Calculated properties

- full-Heusler Co₂HfGa: r²SCAN orbital-resolved DOS at E_F for Co 3d (eV⁻¹ per Co atom) 0.25, orbital-resolved DOS at E_F for Hf 5d (eV⁻¹ per Hf atom) 0.21, orbital-resolved DOS at E_F for Ga 4s (eV⁻¹ per Ga atom) 0.008, orbital-resolved DOS at E_F for Ga 4p (eV⁻¹ per Ga atom) 0.15
- Cs2Rb3F6 [C2/m]: r²SCAN orbital-resolved DOS at E_F for F 2p (eV⁻¹ per F atom) 1.70
- Sc₃Rh₅ [Cmmm]: r²SCAN orbital-resolved DOS at E_F for Sc 3d (eV⁻¹ per Sc atom) 0.32, orbital-resolved DOS at E_F for Rh 4d (eV⁻¹ per Rh atom) 0.78
- ScTi₂Pd₂In₃ [Amm2]: r²SCAN orbital-resolved DOS at E_F for Sc 3d (eV⁻¹ per Sc atom) 0.70, orbital-resolved DOS at E_F for Ti 3d (eV⁻¹ per Ti atom) 1.35, orbital-resolved DOS at E_F for Pd 4d (eV⁻¹ per Pd atom) 0.20, orbital-resolved DOS at E_F for In 5s (eV⁻¹ per In atom) 0.031, orbital-resolved DOS at E_F for In 5p (eV⁻¹ per In atom) 0.25
- Nb2SeS3 [P3m1]: r2SCAN+rVV10 orbital-resolved DOS at E_F for Nb 4d (eV⁻¹ per Nb atom) 0.99, orbital-resolved DOS at E_F for Se 4p (eV⁻¹ per Se atom) 0.065, orbital-resolved DOS at E_F for S 3p (eV⁻¹ per S atom) 0.15
- Eu₂F₅ [C2/c]: r²SCAN orbital-resolved DOS at E_F for Eu 5d (eV⁻¹ per Eu atom) 0.018, orbital-resolved DOS at E_F for Eu 4f (eV⁻¹ per Eu atom) 5.16, orbital-resolved DOS at E_F for F 2p (eV⁻¹ per F atom) 0.038
- EuNiIn₂ [Cmcm]: r²SCAN orbital-resolved DOS at E_F for Eu 5d (eV⁻¹ per Eu atom) 0.48, orbital-resolved DOS at E_F for Eu 4f (eV⁻¹ per Eu atom) 0.96, orbital-resolved DOS at E_F for Ni 3d (eV⁻¹ per Ni atom) 0.42, orbital-resolved DOS at E_F for In 5s (eV⁻¹ per In atom) 0.046, orbital-resolved DOS at E_F for In 5p (eV⁻¹ per In atom) 0.40
- Sc₄AsSe₃ [Cmmm]: r²SCAN orbital-resolved DOS at E_F for Sc 3d (eV⁻¹ per Sc atom) 0.91, orbital-resolved DOS at E_F for As 4s (eV⁻¹ per As atom) 0.004, orbital-resolved DOS at E_F for As 4p (eV⁻¹ per As atom) 0.049, orbital-resolved DOS at E_F for Se 4p (eV⁻¹ per Se atom) 0.064
- LaMg₁₁ [I4₁/amd]: r²SCAN orbital-resolved DOS at E_F for La 5d (eV⁻¹ per La atom) 1.33, orbital-resolved DOS at E_F for La 4f (eV⁻¹ per La atom) 0.11
- AgSnGeTe3 [P21/m]: r2SCAN+rVV10 orbital-resolved DOS at E_F for Ag 4d (eV⁻¹ per Ag atom) 0.043, orbital-resolved DOS at E_F for Sn 5s (eV⁻¹ per Sn atom) 0.14, orbital-resolved DOS at E_F for Sn 5p (eV⁻¹ per Sn atom) 0.10, orbital-resolved DOS at E_F for Ge 4s (eV⁻¹ per Ge atom) 0.17, orbital-resolved DOS at E_F for Ge 4p (eV⁻¹ per Ge atom) 0.093, orbital-resolved DOS at E_F for Te 5s (eV⁻¹ per Te atom) 0.008
- SmOs₂Si₂ [I4/mmm]: r²SCAN orbital-resolved DOS at E_F for Sm 5d (eV⁻¹ per Sm atom) 0.54, orbital-resolved DOS at E_F for Os 5d (eV⁻¹ per Os atom) 0.66, orbital-resolved DOS at E_F for Si 3p (eV⁻¹ per Si atom) 0.15
- Zr₆NiSe₂ [P6̄2m]: r²SCAN orbital-resolved DOS at E_F for Zr 4d (eV⁻¹ per Zr atom) 0.60, orbital-resolved DOS at E_F for Ni 3d (eV⁻¹ per Ni atom) 0.44, orbital-resolved DOS at E_F for Se 4p (eV⁻¹ per Se atom) 0.043
- VPd₄Ag [Pmmm]: r²SCAN orbital-resolved DOS at E_F for V 3d (eV⁻¹ per V atom) 1.51, orbital-resolved DOS at E_F for Pd 4d (eV⁻¹ per Pd atom) 0.36, orbital-resolved DOS at E_F for Ag 4d (eV⁻¹ per Ag atom) 0.089
- Ca2Pt4AgSn3 [P-4m2]: r²SCAN orbital-resolved DOS at E_F for Ca 3d (eV⁻¹ per Ca atom) 0.32, orbital-resolved DOS at E_F for Pt 5d (eV⁻¹ per Pt atom) 0.45, orbital-resolved DOS at E_F for Ag 4d (eV⁻¹ per Ag atom) 0.067, orbital-resolved DOS at E_F for Sn 5s (eV⁻¹ per Sn atom) 0.054, orbital-resolved DOS at E_F for Sn 5p (eV⁻¹ per Sn atom) 0.58
- Ca₂CuAu₄Si₃ [P4̄m2]: r²SCAN orbital-resolved DOS at E_F for Ca 3d (eV⁻¹ per Ca atom) 0.27, orbital-resolved DOS at E_F for Cu 3d (eV⁻¹ per Cu atom) 0.082, orbital-resolved DOS at E_F for Au 5d (eV⁻¹ per Au atom) 0.10, orbital-resolved DOS at E_F for Si 3p (eV⁻¹ per Si atom) 0.42
- LaPtCuGe₂ [P4/nmm]: r²SCAN orbital-resolved DOS at E_F for La 5d (eV⁻¹ per La atom) 0.46, orbital-resolved DOS at E_F for La 4f (eV⁻¹ per La atom) 0.10, orbital-resolved DOS at E_F for Pt 5d (eV⁻¹ per Pt atom) 0.23, orbital-resolved DOS at E_F for Cu 3d (eV⁻¹ per Cu atom) 0.10, orbital-resolved DOS at E_F for Ge 4s (eV⁻¹ per Ge atom) 0.056, orbital-resolved DOS at E_F for Ge 4p (eV⁻¹ per Ge atom) 0.34
- Y₅Co₃ [I4/mcm]: r²SCAN orbital-resolved DOS at E_F for Y 4d (eV⁻¹ per Y atom) 0.53, orbital-resolved DOS at E_F for Co 3d (eV⁻¹ per Co atom) 0.50
- Ti₆RhP₂ [P6̄2m]: r²SCAN orbital-resolved DOS at E_F for Ti 3d (eV⁻¹ per Ti atom) 1.15, orbital-resolved DOS at E_F for Rh 4d (eV⁻¹ per Rh atom) 0.26, orbital-resolved DOS at E_F for P 3p (eV⁻¹ per P atom) 0.069
- Sc₅PdGa₂ [I4/mcm]: r²SCAN orbital-resolved DOS at E_F for Sc 3d (eV⁻¹ per Sc atom) 0.86, orbital-resolved DOS at E_F for Pd 4d (eV⁻¹ per Pd atom) 0.11, orbital-resolved DOS at E_F for Ga 4s (eV⁻¹ per Ga atom) 0.012, orbital-resolved DOS at E_F for Ga 4p (eV⁻¹ per Ga atom) 0.15
- Ca₂AgZn [P2₁/m]: r²SCAN orbital-resolved DOS at E_F for Ca 3d (eV⁻¹ per Ca atom) 0.61, orbital-resolved DOS at E_F for Ag 4d (eV⁻¹ per Ag atom) 0.031, orbital-resolved DOS at E_F for Zn 3d (eV⁻¹ per Zn atom) 0.005
- MgGa₆ [P4/mmm]: r²SCAN orbital-resolved DOS at E_F for Ga 4s (eV⁻¹ per Ga atom) 0.10, orbital-resolved DOS at E_F for Ga 4p (eV⁻¹ per Ga atom) 0.27
- LaAg₂Ga [Amm2]: r²SCAN orbital-resolved DOS at E_F for La 5d (eV⁻¹ per La atom) 0.92, orbital-resolved DOS at E_F for La 4f (eV⁻¹ per La atom) 0.098, orbital-resolved DOS at E_F for Ag 4d (eV⁻¹ per Ag atom) 0.053, orbital-resolved DOS at E_F for Ga 4s (eV⁻¹ per Ga atom) 0.041, orbital-resolved DOS at E_F for Ga 4p (eV⁻¹ per Ga atom) 0.47
- Sc₃FeIn₃Ge₂ [P6̄2m]: r²SCAN orbital-resolved DOS at E_F for Sc 3d (eV⁻¹ per Sc atom) 0.60, orbital-resolved DOS at E_F for Fe 3d (eV⁻¹ per Fe atom) 1.54, orbital-resolved DOS at E_F for In 5s (eV⁻¹ per In atom) 0.024, orbital-resolved DOS at E_F for In 5p (eV⁻¹ per In atom) 0.14, orbital-resolved DOS at E_F for Ge 4s (eV⁻¹ per Ge atom) 0.004, orbital-resolved DOS at E_F for Ge 4p (eV⁻¹ per Ge atom) 0.053
- Ba₂Ca₃Al₅Si₅ [P6̄m2]: r²SCAN orbital-resolved DOS at E_F for Ba 5d (eV⁻¹ per Ba atom) 0.83, orbital-resolved DOS at E_F for Ca 3d (eV⁻¹ per Ca atom) 0.47, orbital-resolved DOS at E_F for Al 3p (eV⁻¹ per Al atom) 0.22, orbital-resolved DOS at E_F for Si 3p (eV⁻¹ per Si atom) 0.18